| Compound | Symmetry | Case | Method | Remark | Result |
|---|---|---|---|---|---|
| Pt4S3Se5 | Cm | sheet, 1 layer | HSE06+D3 | - | mean distance to the nearest neighbour 2.428 Å; height between the outermost atoms 2.763 Å; lattice constant a 3.613 Å; lattice constant b 12.51 Å |
| SrAu2Ga2Sn | - | (11-20) film, about 9 Å thick, with Cu for the outermost Au | GGA-PBEsol | - | mean distance to the nearest neighbour 2.651 Å; height between the outermost atoms 6.884 Å; distance from a replaced site to the nearest atom of the rest of the film 2.412 Å |
| Ti3Te4 | C2/m | (110) surface, 3.6 Å film | r²SCAN | - | mean distance to the nearest neighbour 2.675 Å; distance between the film's outermost nuclei 2.778 Å; shortest distance between two atoms 2.651 Å |
| monoclinic Y4CoAg (100) | C2/c | film thickness 4.1 Å | GGA-PBEsol | - | mean distance to the nearest neighbour 2.643 Å; distance between the film's outermost nuclei 2.806 Å; shortest distance between two atoms 2.520 Å |
| monoclinic Ba2Sr3Ca4 (001) | C2/m | film thickness 8.6 Å | r²SCAN | - | mean distance to the nearest neighbour 4.122 Å; distance between the film's outermost nuclei 6.372 Å; shortest distance between two atoms 4.051 Å |
| Ag4Cu | - | (0001) thin film, around 11 Å thick, {111} surface in the parent cubic setting, substitutional Pd on the outermost Ag sites | GGA-PBEsol | - | mean distance to the nearest neighbour 2.708 Å; height between the outermost atoms 8.710 Å; distance from a replaced site to the nearest atom of the rest of the film 2.778 Å |
| orthorhombic Fe5Co6Si (001) | Immm | film thickness 5.9 Å | GGA-PBEsol | - | mean distance to the nearest neighbour 2.361 Å; distance between the film's outermost nuclei 4.031 Å; shortest distance between two atoms 2.299 Å |
| monoclinic Au2Ag3Zn6 (100) | C2/m | film thickness 12.5 Å | r²SCAN | - | mean distance to the nearest neighbour 2.611 Å; distance between the film's outermost nuclei 10.44 Å; shortest distance between two atoms 2.556 Å |
| rhombohedral scandium(III) sulfide (Sc2S3) | R-3c | (10-10) surface, film thickness 3.7 Å | HSE | - | mean distance to the nearest neighbour 2.459 Å; distance between the film's outermost nuclei 2.949 Å; shortest distance between two atoms 2.416 Å |
| BaEr2NiO5 | Immm | (100) surface, 5.5 Å film | GGA-PBEsol | doubtful | mean distance to the nearest neighbour 2.158 Å; distance between the film's outermost nuclei 4.251 Å; shortest distance between two atoms 1.855 Å |
| orthorhombic Y3RhPd2InSn2 (110) | Amm2 | film thickness 3.6 Å | r²SCAN | - | mean distance to the nearest neighbour 2.702 Å; distance between the film's outermost nuclei 2.337 Å; shortest distance between two atoms 2.634 Å |
| MoReS4 | Pm | sheet, 2 layers | r²SCAN+D3(BJ) | - | mean distance to the nearest neighbour 2.371 Å; height between the outermost atoms 9.334 Å; mean spacing of the layers 6.133 Å |
| trigonal Zr3NbGa2C2 (11-20) | P3m1 | film thickness 4.9 Å | r²SCAN | - | mean distance to the nearest neighbour 2.288 Å; distance between the film's outermost nuclei 3.327 Å; shortest distance between two atoms 2.059 Å |
| Ba2Bi2O2Te3 | C2/m | (010) surface, 8.7 Å film | r²SCAN | - | mean distance to the nearest neighbour 2.467 Å; distance between the film's outermost nuclei 6.590 Å; shortest distance between two atoms 2.062 Å |
| Cd2HgTe3 | Imm2 | (010) surface, 6.9 Å film | HSE | - | mean distance to the nearest neighbour 2.794 Å; distance between the film's outermost nuclei 5.012 Å; shortest distance between two atoms 2.786 Å |
| tetragonal Fe2ZrSi2 (100) | I4/mmm | film thickness 3.8 Å | GGA-PBEsol | - | mean distance to the nearest neighbour 2.353 Å; distance between the film's outermost nuclei 2.812 Å; shortest distance between two atoms 2.313 Å |
| trigonal TiTa2Mo6 (10-10) | P-31m | film thickness 13.3 Å | r²SCAN | - | mean distance to the nearest neighbour 2.655 Å; distance between the film's outermost nuclei 11.17 Å; shortest distance between two atoms 2.586 Å |
| rhombohedral Bi3Se4 | R-3m | isolated sheet, 1 monolayer | r²SCAN+D3(BJ) | - | mean distance to the nearest neighbour 2.899 Å; height between the outermost atoms 10.01 Å; lattice constant a 4.300 Å |
| orthorhombic Cd4S3Se (110) | Pmn2_1 | film thickness 10.9 Å | HSE | - | mean distance to the nearest neighbour 2.505 Å; distance between the film's outermost nuclei 10.59 Å; shortest distance between two atoms 2.424 Å |
| monoclinic Zr4SnSe10 | C2/m | isolated sheet, 1 monolayer | HSE06+D3 | - | mean distance to the nearest neighbour 2.664 Å; height between the outermost atoms 3.501 Å; lattice constant a 3.786 Å; lattice constant b 32.92 Å |
| tetragonal Ti3AuAl2 (110) | P4/mmm | film thickness 4.0 Å | r²SCAN | - | mean distance to the nearest neighbour 2.746 Å; distance between the film's outermost nuclei 1.923 Å; shortest distance between two atoms 2.729 Å |
| Co2NiCu | R3m | (11-20) surface, 6.2 Å film | GGA-PBEsol | - | mean distance to the nearest neighbour 2.363 Å; distance between the film's outermost nuclei 4.917 Å; shortest distance between two atoms 2.318 Å |
| hexagonal ScCuGe (10-10) | P-62m | film thickness 16.7 Å | r²SCAN | - | mean distance to the nearest neighbour 2.581 Å; distance between the film's outermost nuclei 15.79 Å; shortest distance between two atoms 2.461 Å |
| trigonal cadmium iodide (CdI2) | P-3m1 | isolated sheet, 3-layer stack | HSE06+D3 | - | mean distance to the nearest neighbour 3.002 Å; height between the outermost atoms 17.52 Å; mean spacing of the layers 7.054 Å |